formula & space group & functional & result \\
\hline
BeCo$_3$Si$_4$ & R$\bar{3}$m, No. 166 & r2SCAN & ρ$_{calc}$ 5.37 g/cm³; energy relative to competing phases 30 meV atom⁻¹; cohesive energy E$_c$ 4.97 eV/atom; N(E$_F$) 0.44 per eV per atom \\
CGaGeN (11$\bar{2}$0) surface & P3m1, No. 156 & r2SCAN & E$_{vac}$ − E$_{VBM}$ 5.52 eV \\